Calculated properties

Within r²SCAN+rVV10, Hg2TaV2S6 (P-1) is found to have a band center ε_3p − E<sub>F</sub> of occupied S states of -3.56 eV. UNiNaS<sub>3</sub> (Cmcm, #63) was studied in r2SCAN, where its band center ε_3p − E<sub>F</sub> of occupied S states equals -3.72 eV. Within r2SCAN, SnTi<sub>4</sub>S<sub>8</sub> (R-3m, #166) is found to have a band center ε_3p − E<sub>F</sub> of occupied S states of -3.84 eV. CrMn<sub>2</sub>Tl<sub>2</sub>S<sub>6</sub> (C2/m, #12) was studied in r2SCAN, where its band center ε_3d − E<sub>F</sub> of occupied Cr states equals -2.73 eV, its n(S 3p) per atom summed over filled states equals 4.7 and its band center ε_3p − E<sub>F</sub> of occupied S states equals -3.47 eV. Within r2SCAN, HfTiCSb (P63mc) is found to have a band center ε_5s − E<sub>F</sub> of occupied Sb states of -10.03 eV, a n(Sb 5p) per atom summed over filled states of 3.5 and a band center ε_5p − E<sub>F</sub> of occupied Sb states of -3.70 eV. NaCl-type cerium antimonide was studied in r²SCAN+rVV10, where its band center ε_5p − E<sub>F</sub> of occupied Sb states equals -1.75 eV. Within r²SCAN+rVV10, ZrMnTlTe<sub>3</sub> (Cmcm, #63) is found to have a band center ε_4d − E<sub>F</sub> of occupied Zr states of -2.72 eV, a n(Te 5s) per atom summed over filled states of 1.8, a band center ε_5s − E<sub>F</sub> of occupied Te states of -11.67 eV, a n(Te 5p) per atom summed over filled states of 4.5 and a band center ε_5p − E<sub>F</sub> of occupied Te states of -3.19 eV. Within r²SCAN+rVV10, Sn3Se2S (P-3m1) is found to have a band center ε_3p − E<sub>F</sub> of occupied S states of -3.96 eV. HfSc<sub>3</sub>C<sub>2</sub>Se<sub>2</sub> (P3m1, #156) was studied in r2SCAN, where its band center ε_4p − E<sub>F</sub> of occupied Se states equals -4.22 eV. Bi<sub>3</sub>La<sub>6</sub>TeSe<sub>2</sub> (C2/m, #12) was studied in r²SCAN+rVV10, where its band center ε_4p − E<sub>F</sub> of occupied Se states equals -4.32 eV. Within r2SCAN, AgNpSb<sub>2</sub> (P4/nmm, #129) is found to have a band center ε_5s − E<sub>F</sub> of occupied Sb states of -9.33 eV, a n(Sb 5p) per atom summed over filled states of 3.5 and a band center ε_5p − E<sub>F</sub> of occupied Sb states of -2.73 eV. Within r2SCAN, MnLaAs<sub>2</sub> (I4/mmm, #139) is found to have a band center ε_4s − E<sub>F</sub> of occupied As states of -11.38 eV, a n(As 4p) per atom summed over filled states of 3.7 and a band center ε_4p − E<sub>F</sub> of occupied As states of -3.49 eV. InCu<sub>2</sub>S<sub>3</sub> (Cc, #9) was studied in r2SCAN, where its band center ε_3p − E<sub>F</sub> of occupied S states equals -3.66 eV. Within r²SCAN+rVV10, Y<sub>5</sub>Sb<sub>4</sub>Te (I4/m, #87) is found to have a band center ε_5s − E<sub>F</sub> of occupied Te states of -12.52 eV, a n(Te 5p) per atom summed over filled states of 4.6 and a band center ε_5p − E<sub>F</sub> of occupied Te states of -4.19 eV. Within r²SCAN+rVV10, K4MnSc3Te8 (R-3m) is found to have a band center ε_5s − E<sub>F</sub> of occupied Te states of -10.52 eV, a n(Te 5p) per atom summed over filled states of 4.9 and a band center ε_5p − E<sub>F</sub> of occupied Te states of -2.09 eV. NiLaAs (I4<sub>1</sub>md, #109) was studied in r2SCAN, where its band center ε_4s − E<sub>F</sub> of occupied As states equals -11.18 eV, its n(As 4p) per atom summed over filled states equals 3.8 and its band center ε_4p − E<sub>F</sub> of occupied As states equals -3.37 eV. LiCrUSe4 (Imma) was studied in r2SCAN, where its band center ε_4p − E<sub>F</sub> of occupied Se states equals -3.03 eV. TlRbSb (C2/m, #12) was studied in r²SCAN+rVV10, where its band center ε_5s − E<sub>F</sub> of occupied Sb states equals -8.87 eV, its n(Sb 5p) per atom summed over filled states equals 3.7 and its band center ε_5p − E<sub>F</sub> of occupied Sb states equals -2.12 eV. Within r2SCAN, U2Re2C3 (C2/m) is found to have a band center ε_2p − E<sub>F</sub> of occupied C states of -4.38 eV. GdRu2SiC (Cmcm) was studied in r2SCAN, where its band center ε_3p − E<sub>F</sub> of occupied Si states equals -3.64 eV, its n(C 2p) per atom summed over filled states equals 3.0 and its band center ε_2p − E<sub>F</sub> of occupied C states equals -4.30 eV. Within r²SCAN+rVV10, UNiRbSe<sub>3</sub> (Cmcm, #63) is found to have a band center ε_5f − E<sub>F</sub> of occupied U states of -0.78 eV, a n(Se 4p) per atom summed over filled states of 4.6 and a band center ε_4p − E<sub>F</sub> of occupied Se states of -3.21 eV. NbAsSe5 (P21/m) was studied in r²SCAN+rVV10, where its band center ε_4p − E<sub>F</sub> of occupied Se states equals -3.49 eV. Cu<sub>9</sub>Mn<sub>3</sub>Gd<sub>2</sub>P<sub>7</sub> (P-6, #174) was studied in r2SCAN, where its band center ε_3d − E<sub>F</sub> of occupied Cu states equals -3.92 eV, its n(P 3p) per atom summed over filled states equals 4.2 and its band center ε_3p − E<sub>F</sub> of occupied P states equals -4.66 eV. Within r2SCAN, Y<sub>5</sub>GeS<sub>4</sub> (I4/m, #87) is found to have a band center ε_3p − E<sub>F</sub> of occupied S states of -5.37 eV. NiIn2SnTe (P4/mmm) was studied in r²SCAN+rVV10, where its band center ε_5s − E<sub>F</sub> of occupied Sn states equals -6.96 eV, its n(Sn 5p) per atom summed over filled states equals 2.2, its band center ε_5p − E<sub>F</sub> of occupied Sn states equals -3.35 eV, its n(Te 5s) per atom summed over filled states equals 1.8, its band center ε_5s − E<sub>F</sub> of occupied Te states equals -10.65 eV and its n(Te 5p) per atom summed over filled states equals 4.4. Within r²SCAN+rVV10, EuAgK2Cl6 (R-3m) is found to have a band center ε_4f − E<sub>F</sub> of occupied Eu states of -0.98 eV, a n(Cl 3p) per atom summed over filled states of 5.5 and a band center ε_3p − E<sub>F</sub> of occupied Cl states of -2.50 eV. Within r²SCAN+rVV10, Hf2SbSe2 (R-3m) is found to have a band center ε_4p − E<sub>F</sub> of occupied Se states of -3.97 eV. Ag<sub>2</sub>YbSe<sub>2</sub> (P-3m1, #164) was studied in r2SCAN, where its band center ε_4p − E<sub>F</sub> of occupied Se states equals -4.42 eV. Within r2SCAN, Hf<sub>3</sub>C<sub>2</sub>As (P6<sub>3</sub>/mmc, #194) is found to have a band center ε_4p − E<sub>F</sub> of occupied As states of -3.28 eV. Bi<sub>4</sub>As<sub>3</sub>S (Pm, #6) was studied in r²SCAN+rVV10, where its band center ε_4p − E<sub>F</sub> of occupied As states equals -3.33 eV, its n(S 3p) per atom summed over filled states equals 4.6 and its band center ε_3p − E<sub>F</sub> of occupied S states equals -3.99 eV. Ti<sub>4</sub>PbS<sub>8</sub> (R-3m, #166) was studied in r2SCAN, where its band center ε_3p − E<sub>F</sub> of occupied S states equals -3.76 eV. Na4AuPu3S8 (C2/m) was studied in r2SCAN, where its band center ε_3p − E<sub>F</sub> of occupied S states equals -2.86 eV.